Calculated properties

Q: What does rev-vdW-DF2 give for a two-dimensional structure of GeSb2SeTe3 (space group R3m, no. 160) (1L)?
A: The calculated Eg^dir is 0.803 eV.

Task: estimate the DFT-PBE result for the (0 0 1) surface plane of rock-salt ZrN (space group Fm-3m, no. 225) (9.1 Å thin film) (remark: doubtful: it includes the strain energy of another functional's geometry).
Answer: surface energy γ 1.38 J/m²

Task: estimate the DFT-PBEsol result for the (11-20) surface plane of zirconium molybdenum nitride ZrMoN2 (space group P-6m2, no. 187) (8.9 Å thin film).
Answer: mean NN distance 2.099 Å, slab thickness d between the centres of the outermost atoms 7.583 Å and closest atom–atom distance 2.020 Å

Q: What does optB86b-vdW give for the (0 1 0) surface plane of intermetallic CuIn2 (space group C2/m, no. 12) (8.6 Å thin film) (remark: doubtful)?
A: The electronic DOS in a window of about ±0.2 eV centered on the Fermi energy is 0.501 states/eV per atom.

Task: estimate the r2SCAN+rVV10 result for the (10-11) surface of GeSb2Se2Te2 (space group R-3m) (3.5 Å film) (remark: doubtful).
Answer: electronic DOS in a window of about ±0.2 eV centered on the Fermi energy 0.408 states/eV per atom

Task: estimate the r2SCAN+SOC result for the (10-10) surface plane of titanium molybdenum nitride TiMoN2 (space group P-3m1, no. 164) (7.4 Å thin film).
Answer: work function φ 4.22 eV

Q: What does DFT-PBEsol give for Ti2NbMoSi8 (space group C222) (remark: doubtful: it includes the strain energy of another functional's geometry)?
A: The formation energy referenced to the F222 phases of TiMoSi4 and TiNbSi4 is 2.897 meV atom⁻¹.

In experiments on ScAlO3 (perovskite, Pnma), the density is 4.28 g/cm³.
Task: estimate the DFT (LDA) result for the scandium aluminum oxide ScAlO3 (space group R-3, no. 148).
Answer: mass per unit volume 4.071 g/cm^3, mean NN distance 1.906 Å, a 4.998 Å, cell parameter along the c axis 13.57 Å and average nearest-neighbor distance around Sc (CN = 6) 2.101 Å

Task: estimate the DFT-r2SCAN result for the (0 1 0) surface plane of scandium indium aluminum nitride Sc2In3AlN6 (space group C2/m, no. 12) (4.8 Å thin film).
Answer: surface energy γ 2.23 J/m²

Q: What does PBE+D4 give for a slab model of the (11-20) surface of intermetallic AuCd (approximately 8 Å thick) (remark: doubtful)?
A: The electronic DOS in a window of about ±0.2 eV centered on the Fermi energy is 0.456 states/eV per atom.

Q: What does PBEsol+D3(BJ) give for the V_Ga× defect in L12 Ga3Lu (supercell size: 32 atoms) (remark: doubtful)?
A: The electronic DOS in a window of about ±0.4 eV centered on the Fermi energy is 0.372 states/eV per atom.

Task: estimate the DFT-r2SCAN result for the Mo_Ta defect in intermetallic TiTaAl6 (space group Cmmm, no. 65) (1-in-4 replacement).
Answer: electronic DOS in a window of about ±0.4 eV centered on the Fermi energy 0.282 states/eV per atom

Task: estimate the DFT-PBEsol result for the zinc aluminum carbide ZnAl3C3 (space group R3m, no. 160) (remark: without LO-TO splitting).
Answer: highest optical phonon frequency at Γ 705 cm-1

Q: What does DFT-r2SCAN give for the Ta_Zr defect (site 1 of 2) in zirconium tungsten carbide Zr4WC5 (space group R-3m, no. 166) (1-in-16 replacement)?
A: The electronic DOS in a window of about ±0.4 eV centered on the Fermi energy is 0.197 states/eV per atom.

Task: estimate the DFT-PBEsol result for the Ga_In× defect (site 2 of 2) in indium gallium arsenide In2GaAs3 (space group P3m1, no. 156) (24-atom host supercell, chemical potentials taken from the elemental phases).
Answer: E_form -0.21 eV

Q: What does DFT-PBEsol give for a slab model of the (11-20) surface of ordered Ga0.5Al0.5N (thickness ≈ 8 Å, B substituted for the outermost Ga)?
A: The CBM depth below vacuum is 3.25 eV.

Q: What does DFT-PBEsol give for Pb substituting for Sc in AuScO2 (space group R-3m) (1 in 7)?
A: The ΔE_sub is 7.46 eV.

Q: What does DFT-PBEsol give for the (11-20) surface plane of merenskyite (PdTe2) (6.1 Å thin film)?
A: The surface energy γ is 0.70 J/m².

Q: What does DFT-PBE give for the calcium palladium germanide Ca2Pd2Ge (space group Fdd2, no. 43)?
A: The electronic DOS in a window of about ±0.2 eV centered on the Fermi energy is 0.322 states/eV per atom.

Q: What does WC give for the As_P× defect (site 5 of 5) in B6P5As (space group Cm, no. 8) (36-atom host supercell, chemical potentials taken from the elemental phases) (remark: doubtful: it includes the strain energy of another functional's geometry)?
A: The E_form is 0.92 eV.

Task: estimate the DFT-r2SCAN result for Ga3As2Bi (space group I-4m2, no. 119).
Answer: calculated band-gap energy 0.00 eV

Q: What does rev-vdW-DF2 give for a neutral Te vacancy (site 2 of 3) in Mo2SeTe3 (space group P3m1) (24-atom cell) (remark: doubtful)?
A: The net spin magnetization integrated over the cell is 0.121 Bohr magnetons and the maximum spin magnetic moment on a single atom is 0.039 Bohr magnetons.

Task: estimate the DFT-PBEsol result for the (0 1 0) surface plane of platinum palladium germanide PtPdGe2 (space group P2_1/m, no. 11) (3.6 Å thin film).
Answer: work function φ 4.93 eV

Q: What does Stillinger-Weber (force field) give for ordered Cd0.5Hg0.5S (space group Pmn2_1, no. 31)?
A: The cell volume per atom is 25.0 A^3/atom.

Q: What does DFT-PBE give for a slab model of the (010) surface of magnesium zinc oxide MgZn2O3 (approximately 15 Å thick, {110} in cubic notation)?
A: The calculated Eg^dir is 1.612 eV.

Task: estimate the DFT-PBEsol result for the (1 1 0) surface plane of gamma-CuCl (5.6 Å thin film).
Answer: ionization potential 5.35 eV

Q: What does r2SCAN+rVV10+SOC give for the (10-10) surface of AuCuSn2 (space group P-3m1) (3.7 Å film)?
A: The work function φ is 4.52 eV.

Task: estimate the DFT-PBE result for the (0001) surface of hcp Co (space group P63/mmc) (7.9 Å film).
Answer: electronic DOS in a window of about ±0.2 eV centered on the Fermi energy 0.769 states/eV per atom, degree of spin polarisation around EF -60.34 % and maximum spin magnetic moment on a single atom 1.763 Bohr magnetons

In the lab, bulk MgSiO3 (enstatite, Pbca) shows a band gap of 8.8 eV (300 K, normal-incidence specular reflectance).
Task: estimate the HSE06@PBE result for the (100) surface of MgSiO3 (space group C2/m) (6.2 Å film).
Answer: calculated Eg^dir 6.847 eV

Task: estimate the DFT (LDA) result for a slab model of the (010) surface of indium antimonide InSb (approximately 9 Å thick) (remark: doubtful).
Answer: electronic DOS in a window of about ±0.2 eV centered on the Fermi energy 0.383 states/eV per atom

Task: estimate the DFT-PBE result for Bi substituting for Hf in HfTiTe4 (space group P-3m1) (1 in 4).
Answer: electronic DOS in a window of about ±0.4 eV centered on the Fermi energy 0.451 states/eV per atom

Task: estimate the DFT-PBEsol result for the Ba_Na defect in sodium hydride NaH (space group I4/mmm, no. 139) (+1% biaxial strain in the (001) plane, 1/16 doping).
Answer: calculated largest Eg near the Fermi energy 2.529 eV and calculated energy gap between occupied and unoccupied states 0.000 eV